With r²SCAN+SOC, we obtain for a neutral H interstitial in AgPbSeF (P4/nmm) (32-atom cell, from the pure elements) (remark: doubtful: it includes the strain energy of another functional's geometry) a defect formation energy of 1.63 eV.
With HSEsol, we obtain for the (110) surface plane of Mo-Fe-Pt compound MoFe2Pt3 (P4/mmm) (3.8 Å film) (remark: doubtful) a density of states within about 0.2 eV of the Fermi level of 0.326 states/eV per atom.
With PET-OMAD-S (machine-learned potential), we obtain for ordered Ga0.5Al0.375In0.125As0.5Sb0.5 (Cm) a longitudinal speed of sound in a polycrystal of 4.072 km/s, a transverse speed of sound in a polycrystal of 2.220 km/s and an elastic Debye temperature of 245.9 K.
With HSE06, we obtain for Br_Te (site 3 of 3) in zirconium telluride (Zr5Te6) (P-3m1) (1 in 18) a density of states within about 0.4 eV of the Fermi level of 0.408 states/eV per atom.
Calculations on B2 PtAl with r2SCAN (remark: doubtful) yield a bulk modulus of 205 GPa.
With PBEsol, we obtain for the Ba-Pt-Al compound Ba2PtAl2 (R-3m) (remark: without LO-TO splitting) a top optical phonon of 338 cm-1.
With BEEF-vdW, we obtain for the (110) surface plane of magnesium ruthenium rhodium silicide (MgRuRhSi) (F-43m) (10.5 Å film) a density of states within about 0.2 eV of the Fermi level of 0.480 states/eV per atom.
With r2SCAN, we obtain for Cs3Rb2CuBi2 (R-3m) a shear modulus (Hill average) of 6.20 GPa, a Young's modulus (Hill average) of 16.16 GPa, an elastic constant C11 of 26.41 GPa, an elastic constant C12 of 10.07 GPa, an elastic constant C13 of 3.69 GPa and an elastic constant C33 of 35.38 GPa.
With rVV10, we obtain for ordered CdI1.5Br0.5 (Pm) (remark: doubtful: it relaxed to a cell whose proportions differ from the given one's by over 8%) a bulk modulus of 20 GPa.
With RS-DDH, we obtain for a neutral Sr-on-La antisite (site 1 of 2) in SrLa2ZrO6 (R3) (70-atom cell) a net spin moment of the cell of 1 μB and a largest spin moment on one atom of 0.132 μB.
With vdW-DF-cx, we obtain for Pd_Ir in lanthanum iridium germanide (La2IrGe3) (Fmmm) (1 in 4) a density of states within about 0.4 eV of the Fermi level of 0.466 states/eV per atom.
With PET-OMat-S (machine-learned potential), we obtain for the Ge3 Si1 Sn2 (100) surface (I-4m2) (8.4 Å film, hydrogen-capped) a surface energy relative to the bulk and H2 molecules of 0.247 J/m².
With r2SCAN, we obtain for Ge_Sn in antiperovskite Ba3SnO (1 in 7) a lattice constant a of 5.456 Å, a mean distance from the doped site to its 12 nearest neighbours of 3.827 Å and a change in volume per atom of -0.684 %.
Calculations on the (100) surface plane of Sc-Zn-Al compound Sc2ZnAl2 (P4/mbm) (13.1 Å film) with HSE06 (remark: doubtful: it includes the strain energy of another functional's geometry) yield a surface energy of 1.59 J/m2.
With PBEsol, we obtain for the Ti-Ir-Cu compound Ti4IrCu (P4/mmm) a volume of 15.0 Å³/atom.
Calculations on strontium hafnium cobalt oxide (Sr2HfCoO6) (I4/mmm) with PBEsol yield a density of states within about 0.4 eV of the Fermi level of 0.364 states/eV per atom, a spin polarisation near the Fermi level of -76.18 % and a largest spin moment on one atom of 0.723 μB.